Calculated properties

Ni₃Cu in P4/mmm by DFT (r2SCAN) → max. phonon frequency 303 cm^-1, average phonon frequency 205 cm^-1, Debye temperature ΘD based on the mean phonon frequency ⟨ω⟩ 393 K, largest phonon band gap 0 cm^-1, phonon zero-point energy EZP 38.1 meV per atom, cV(298 K) 0.382 J g⁻¹ K⁻¹
Ge(SeO3)2 in P21/c by DFT (r2SCAN) → max. phonon frequency 856 cm^-1, average phonon frequency 405 cm^-1, Debye temperature ΘD based on the mean phonon frequency ⟨ω⟩ 777 K, largest phonon band gap 65 cm^-1, phonon zero-point energy EZP 75.4 meV per atom, cV(298 K) 0.493 J g⁻¹ K⁻¹
Ba₃SrNb₂O₉ in P6₃/m by DFT (r2SCAN) → max. phonon frequency 807 cm^-1, average phonon frequency 288 cm^-1, Debye temperature ΘD based on the mean phonon frequency ⟨ω⟩ 552 K, largest phonon band gap 45 cm^-1, phonon zero-point energy EZP 53.5 meV per atom, cV(298 K) 0.371 J g⁻¹ K⁻¹
Na2Cu2Si4O11 in P-1 by DFT (r2SCAN) → max. phonon frequency 1227 cm^-1, highest zone-centre LO frequency 1226 cm^-1, average phonon frequency 463 cm^-1, Debye temperature ΘD based on the mean phonon frequency ⟨ω⟩ 887 K, largest phonon band gap 98 cm^-1, phonon zero-point energy EZP 86.0 meV per atom
vanadyl selenite in P2₁/c by r2SCAN+U → max. phonon frequency 1023 cm^-1, highest zone-centre LO frequency 994 cm^-1, average phonon frequency 395 cm^-1, Debye temperature ΘD based on the mean phonon frequency ⟨ω⟩ 759 K, largest phonon band gap 20 cm^-1, phonon zero-point energy EZP 73.5 meV per atom
RbGaCr2O8 in C2/m by DFT (r2SCAN) → max. phonon frequency 1043 cm^-1, highest zone-centre LO frequency 1043 cm^-1, average phonon frequency 400 cm^-1, Debye temperature ΘD based on the mean phonon frequency ⟨ω⟩ 767 K, largest phonon band gap 336 cm^-1, phonon zero-point energy EZP 74.3 meV per atom
Sc2AlMoO6 in R3 by r2SCAN+U → max. phonon frequency 727 cm^-1, highest zone-centre LO frequency 727 cm^-1, average phonon frequency 393 cm^-1, Debye temperature ΘD based on the mean phonon frequency ⟨ω⟩ 753 K, largest phonon band gap 12 cm^-1, phonon zero-point energy EZP 73.0 meV per atom
Na5Tb4Si4O16F in I-4 by DFT (r2SCAN) → max. phonon frequency 1040 cm^-1, highest zone-centre LO frequency 1038 cm^-1, average phonon frequency 387 cm^-1, Debye temperature ΘD based on the mean phonon frequency ⟨ω⟩ 742 K, largest phonon band gap 282 cm^-1, phonon zero-point energy EZP 71.9 meV per atom
MnV₄Se₈ in F4̄3m by DFT (r2SCAN) → max. phonon frequency 322 cm^-1, highest zone-centre LO frequency 320 cm^-1, average phonon frequency 175 cm^-1, Debye temperature ΘD based on the mean phonon frequency ⟨ω⟩ 336 K, largest phonon band gap 20 cm^-1, phonon zero-point energy EZP 32.5 meV per atom
Y₂CoPdO₆ in P2₁/c by r2SCAN+U → max. phonon frequency 630 cm^-1, highest zone-centre LO frequency 621 cm^-1, average phonon frequency 336 cm^-1, Debye temperature ΘD based on the mean phonon frequency ⟨ω⟩ 645 K, largest phonon band gap 0 cm^-1, phonon zero-point energy EZP 62.6 meV per atom
CaLa₂PdO₆ in P2₁/c by DFT (r2SCAN) → max. phonon frequency 647 cm^-1, highest zone-centre LO frequency 647 cm^-1, average phonon frequency 310 cm^-1, Debye temperature ΘD based on the mean phonon frequency ⟨ω⟩ 595 K, largest phonon band gap 47 cm^-1, phonon zero-point energy EZP 57.7 meV per atom
Ba₂ZnSi₂S₇ in C2/c by r2SCAN+rVV10 → max. phonon frequency 631 cm^-1, highest zone-centre LO frequency 631 cm^-1, average phonon frequency 234 cm^-1, Debye temperature ΘD based on the mean phonon frequency ⟨ω⟩ 448 K, largest phonon band gap 35 cm^-1, phonon zero-point energy EZP 43.5 meV per atom
TlErS₂ in R3̄m by r2SCAN+rVV10 → max. phonon frequency 294 cm^-1, highest zone-centre LO frequency 294 cm^-1, average phonon frequency 148 cm^-1, Debye temperature ΘD based on the mean phonon frequency ⟨ω⟩ 284 K, largest phonon band gap 40 cm^-1, phonon zero-point energy EZP 27.5 meV per atom
potassium plumbate in P6₃/mcm by DFT (r2SCAN) → max. phonon frequency 482 cm^-1, average phonon frequency 245 cm^-1, Debye temperature ΘD based on the mean phonon frequency ⟨ω⟩ 469 K, largest phonon band gap 33 cm^-1, phonon zero-point energy EZP 45.5 meV per atom, cV(298 K) 0.392 J g⁻¹ K⁻¹
NiAuF₆ in R3̄ by r2SCAN+U → max. phonon frequency 615 cm^-1, highest zone-centre LO frequency 615 cm^-1, average phonon frequency 277 cm^-1, Debye temperature ΘD based on the mean phonon frequency ⟨ω⟩ 531 K, largest phonon band gap 34 cm^-1, phonon zero-point energy EZP 51.5 meV per atom
SrZnMnF6 in P312 by r2SCAN+U → max. phonon frequency 456 cm^-1, highest zone-centre LO frequency 456 cm^-1, average phonon frequency 232 cm^-1, Debye temperature ΘD based on the mean phonon frequency ⟨ω⟩ 444 K, largest phonon band gap 0 cm^-1, phonon zero-point energy EZP 43.1 meV per atom